bare W(110), Cl atom (bonded to 3 W of the surface) of the adsorbed product of the step SiH2Cl2 → SiH2Cl* + Cl*, coverage 0.88 per nm²; r2SCAN+rVV10 (remark: the product may have lower forms); shortest bond length Cl-W (to the surface) 2.50 Å; longest bond length Cl-W (to the surface) 2.57 Å; height above the adsorbate-free surface's top heavy atom 1.9 Å